Task: estimate the Tersoff (force field) result for GeSi4 [R-3m] (-1.5% biaxial strain in the (0001) plane, other dimensions held).
Answer: energy relative to the unstrained cell 6.940 meV/atom and mean in-plane stress, positive in tension -3.721 GPa